Computed values

C7H8BNO2 in #19 by r2SCAN+rVV10 → formation energy -0.34 eV per atom
Ir9Si2Sn3Y3 in #189 by r2SCAN → formation energy -0.75 eV per atom
AlLa3 in #221 by r2SCAN → formation energy -0.22 eV per atom
Ni10Si2Tm in #129 by r2SCAN → formation energy -0.43 eV per atom
FNp3O7 in #65 by r2SCAN+U → formation energy -3.22 eV per atom
Pd3Sb2Sr in #12 by r2SCAN → formation energy -0.77 eV per atom
As6Ca12N in #148 by r2SCAN+rVV10 → formation energy -1.17 eV per atom
C6H4ClN3 in #43 by r2SCAN+rVV10 → formation energy 0.16 eV per atom
CSn2Y4 in #139 by r2SCAN → formation energy -0.83 eV per atom
Cu2LaZr in #123 by r2SCAN → formation energy -0.09 eV per atom
Al2Cu5Fe in #123 by r2SCAN → formation energy -0.13 eV per atom
Bi2CaO8Sn in #65 by r2SCAN → formation energy -1.53 eV per atom